Simulation summary

[HSE06] CrPO₅, substitutional nitrogen on the phosphorus site in a sheet, 1 out of 4: CBM depth below vacuum = 5.3 eV
[r2SCAN] silver nickel oxide (AgNiO₂) (C2/m), (100) slab, 10.4 Å thick: CBM depth below vacuum = 5.2 eV
[mBEEF] SnCaLi (P6̄m2), (112̄0) slab, 9.7 Å thick: CBM depth below vacuum = 3.5 eV
[r2SCAN] TiHf₂O₆ (P4₂/mnm), (001) slab, 18.7 Å thick: CBM depth below vacuum = 1.9 eV
[r2SCAN] Sn₂SrTe₃ (Immm), (100) slab, 9.1 Å thick: CBM depth below vacuum = 3.1 eV
[TASK] AsSeCl, 2D slab: CBM depth below vacuum = 4.1 eV
[LDA] SnPb₄S₄Se (Cm), (010) slab, 6.3 Å thick: CBM depth below vacuum = 4.0 eV
[r2SCAN] BaHgAsF (P4/nmm), (100) surface, 4.4 Å film: CBM depth below vacuum = 3.1 eV
[LDA] SnGe2 (I41/amd), (001) surface, 18.0 Å film, hydrogen-capped: CBM depth below vacuum = 4.0 eV
[r2SCAN] ordered Ga₀.₅Al₀.₅P₀.₂₅Sb₀.₇₅ (Cm), (010) slab, 4.2 Å thick: CBM depth below vacuum = 3.6 eV
[HSE06] SrFeO2Cl (C2/m), (010) surface, 7.8 Å film (remark: not the ground state): CBM depth below vacuum = 2.7 eV
[MS-PBEl] tin dibromide (SnBr₂) (P3̄m1), 2D slab, 2-layer-thick film: CBM depth below vacuum = 4.0 eV
[r2SCAN+D3(BJ)] ZrSHBr (R3m), 2D slab, 2-layer-thick film (remark: doubtful): CBM depth below vacuum = 6.1 eV
[TM] MgHgS2 (Pna21), (010) surface, 4.1 Å film: CBM depth below vacuum = 3.7 eV
[PBEsol] Zr₂Sc₂O₇ (C2/m), (010) slab, 4.4 Å thick: CBM depth below vacuum = 2.6 eV
[r2SCAN] AuSrP (Immm), (100) slab, 8.6 Å thick: CBM depth below vacuum = 3.2 eV
[HSE06@PBE] Li₂HCl (R3̄m), (112̄0) slab, 5.0 Å thick: CBM depth below vacuum = 1.5 eV
[r2SCAN] ZnNiLa₂O₆ (R3̄), (112̄0) slab, 8.2 Å thick: CBM depth below vacuum = 5.6 eV
[HSE12] ordered InTe₀.₅S₀.₅, 2D slab (remark: doubtful): CBM depth below vacuum = 4.4 eV
[HSEsol] ReNbS₄ (P1̄), 2D slab, 2-layer-thick film (remark: doubtful): CBM depth below vacuum = 5.9 eV
[r2SCAN] Y2O3, (001) film, about 13 Å thick: CBM depth below vacuum = 1.3 eV
[r2SCAN] CdHgSSe (P3m1), (11-20) surface, 4.2 Å film: CBM depth below vacuum = 3.9 eV
[BLYP] K2HgGeSe4 (I-42m), (100) surface, 15.9 Å film: CBM depth below vacuum = 3.3 eV
[HSE06+D3(BJ)] vanadium trichloride (VCl₃) (C2/m), 2D slab, 1 ML (remark: doubtful): CBM depth below vacuum = 5.3 eV